DFT results

DFT (LDA) predicts that perovskite CaTiO₃ with 1 In_Ti and 1 Nb_Ti substitutions in 8 formula units (minimum-energy configuration among those sampled, fully optimized, P1 symmetry, a ≤ b ≤ c in pseudocubic notation) (remark: not checked against measurements; includes local shifts around the defects) has a mean polar displacement of Ti along a of 0.010 Å, a mean polar displacement of Ti along b of 0.019 Å and a mean polar displacement of Ti along c of 0.049 Å.
r2SCAN+rVV10 gives the Ruddlesden-Popper phase Sr₄Ti₃O₁₀ with 1 Ba substituted for Sr in a cell of 2 formula units (stress-free, space group Amm2, the ideal Ruddlesden-Popper cell's axes a ≤ b) (remark: not checked against measurements; includes local shifts around the defects) a mean polar displacement of Ti along a of 0.000 Å, a mean polar displacement of Ti along b of 0.000 Å, a mean polar displacement of Ti along c of 0.002 Å and an ionic polarization from formal charges of 0.5 μC/cm².
DFT-PBEsol gives rutile TiO₂ with 2 Ti replaced by Y and 1 by W in a supercell of 16 formula units (lowest-energy configuration found, relaxed to zero stress, space group P1, parent rutile axes with a ≤ b) (remark: not checked against measurements; the rutile cell can't hold a distortion that may lower it; undoped rutile TiO2 comes out much too soft; includes local shifts around the defects) a mean polar displacement of Ti along a of 0.011 Å, a mean polar displacement of Ti along b of 0.010 Å and a mean polar displacement of Ti along c of 0.096 Å.
DFT (LDA) predicts that lead- and tantalum-doped TiO₂ anatase (1 Pb and 2 Ta in place of titanium in 16 formula units) (most stable arrangement identified, P1 cell fully relaxed at 0 GPa, ideal anatase axis convention with a ≤ b) (remark: not checked against measurements; includes local shifts around the defects) has a mean polar displacement of Ti along a of 0.016 Å, a mean polar displacement of Ti along b of 0.003 Å and a mean polar displacement of Ti along c of 0.002 Å.
DFT (LDA) gives In-substituted rutile TiO₂ (16-f.u. supercell, 2 In_Ti, 1 oxygen vacancy) (lowest-energy configuration found, relaxed to zero stress, space group P1, parent rutile axes with a ≤ b) (remark: not checked against measurements; the rutile cell can't hold a distortion that may lower it; undoped rutile TiO2 comes out much too soft; includes local shifts around the defects) a mean polar displacement of Ti along a of 0.033 Å, a mean polar displacement of Ti along b of 0.038 Å, a mean polar displacement of Ti along c of 0.005 Å and an ionic polarization from formal charges of 8.2 μC/cm².
r2SCAN+rVV10 predicts that Ruddlesden-Popper Sr5Ti4O13 with 1 Sn for Ti in 2 formula units (stress-free, space group C2, the ideal Ruddlesden-Popper cell's axes a ≤ b) (remark: not checked against measurements; functionals disagree on whether it's polar; includes local shifts around the defects) has a mean polar displacement of Ti along a of 0.000 Å, a mean polar displacement of Ti along b of 0.000 Å, a mean polar displacement of Ti along c of 0.002 Å and an ionic polarization from formal charges of 0.5 μC/cm².
DFT-PBEsol gives perovskite BaTiO3 with 1 Ta for Ti and 1 N for O in 8 formula units (lowest arrangement found, stress-free, space group Cm, pseudocubic axes a ≤ b ≤ c) (remark: not checked against measurements; includes local shifts around the defects) a mean polar displacement of Ti along a of 0.088 Å, a mean polar displacement of Ti along b of 0.088 Å and a mean polar displacement of Ti along c of 0.118 Å.
DFT-PBEsol gives perovskite BaTiO₃ with 1 In_Ti and 1 Ta_Ti substitutions in 8 formula units (most stable configuration found, fully relaxed, monoclinic Cm, pseudocubic a ≤ b ≤ c) (remark: not checked against measurements; includes local shifts around the defects) a mean polar displacement of Ti along a of 0.075 Å, a mean polar displacement of Ti along b of 0.075 Å and a mean polar displacement of Ti along c of 0.158 Å.
DFT (LDA) predicts that CaTiO₃ perovskite with 1 Zn on Ti sites and 1 oxygen vacancy per 8 f.u. (minimum-energy configuration among those sampled, fully optimized, P1 symmetry, a ≤ b ≤ c in pseudocubic notation) (remark: not checked against measurements; includes local shifts around the defects) has a mean polar displacement of Ti along a of 0.007 Å, a mean polar displacement of Ti along b of 0.039 Å and a mean polar displacement of Ti along c of 0.002 Å.
r2SCAN+rVV10 gives (In, F) co-substituted perovskite CaTiO₃ (1 In on Ti sites and 1 F on O sites per 8 formula units) (minimum-energy configuration among those sampled, fully optimized, P1 symmetry, a ≤ b ≤ c in pseudocubic notation) (remark: not checked against measurements; functionals disagree on how polar it is; includes local shifts around the defects) a mean polar displacement of Ti along a of 0.030 Å, a mean polar displacement of Ti along b of 0.035 Å and a mean polar displacement of Ti along c of 0.040 Å.
DFT-PBEsol gives Ruddlesden-Popper Sr4Ti3O10 with 1 Ca for Sr in 2 formula units (stress-free, space group P1, the ideal Ruddlesden-Popper cell's axes a ≤ b) (remark: not checked against measurements; includes local shifts around the defects) a mean polar displacement of Ti along a of 0.009 Å, a mean polar displacement of Ti along b of 0.026 Å and a mean polar displacement of Ti along c of 0.001 Å.
DFT (LDA) gives anatase TiO2 with 1 Zn for Ti and 1 interstitial Zn in 16 formula units (lowest arrangement found, stress-free, space group Pmm2, the ideal anatase cell's axes a ≤ b) (remark: not checked against measurements; functionals give different space groups; includes local shifts around the defects) a mean polar displacement of Ti along a of 0.000 Å, a mean polar displacement of Ti along b of 0.000 Å and a mean polar displacement of Ti along c of 0.005 Å.
r2SCAN+rVV10 gives anatase TiO2 with 2 Y for Ti and 1 O vacancy in 24 formula units (lowest arrangement found, stress-free, space group Pm, the ideal anatase cell's axes a ≤ b) (remark: not checked against measurements; includes local shifts around the defects) a mean polar displacement of Ti along a of 0.000 Å, a mean polar displacement of Ti along b of 0.011 Å and a mean polar displacement of Ti along c of 0.003 Å.
DFT (LDA) predicts that perovskite SrTiO3 with 2 Ba for Sr and 2 Zr for Ti in 8 formula units (one quasi-random cell, stress-free, space group Cc, pseudocubic axes a ≤ b ≤ c) (remark: not checked against measurements; omits the quantum motion that keeps real SrTiO3 non-polar; includes local shifts around the defects) has a mean polar displacement of Ti along a of 0.058 Å, a mean polar displacement of Ti along b of 0.058 Å and a mean polar displacement of Ti along c of 0.113 Å.
r2SCAN+rVV10 predicts that (Sr, Zr) co-substituted perovskite BaTiO₃ (2 Sr on Ba sites and 2 Zr on Ti sites per 8 formula units) (single SQS realization, lattice and atoms fully relaxed at zero pressure, Cm, axes a_pc ≤ b_pc ≤ c_pc) (remark: not checked against measurements; includes local shifts around the defects) has a mean polar displacement of Ti along a of 0.068 Å, a mean polar displacement of Ti along b of 0.068 Å and a mean polar displacement of Ti along c of 0.174 Å.
DFT-PBEsol gives Ce-substituted rutile TiO₂ (1 Ce_Ti per 16-f.u. cell) (stress-free, space group Cm, the ideal rutile cell's axes a ≤ b) (remark: not checked against measurements; the rutile cell can't hold a distortion that may lower it; functionals disagree on how polar it is; its symmetry isn't settled; undoped rutile TiO2 comes out much too soft; includes local shifts around the defects) a mean polar displacement of Ti along a of 0.000 Å, a mean polar displacement of Ti along b of 0.000 Å and a mean polar displacement of Ti along c of 0.087 Å.
DFT (LDA) predicts that rutile TiO2 with 1 Y for Ti and 1 interstitial Li in 16 formula units (lowest arrangement found, stress-free, space group P1, the ideal rutile cell's axes a ≤ b) (remark: not checked against measurements; the rutile cell can't hold a distortion that may lower it; undoped rutile TiO2 comes out much too soft; includes local shifts around the defects) has a mean polar displacement of Ti along a of 0.004 Å, a mean polar displacement of Ti along b of 0.005 Å, a mean polar displacement of Ti along c of 0.006 Å and an ionic polarization from formal charges of 3.5 μC/cm².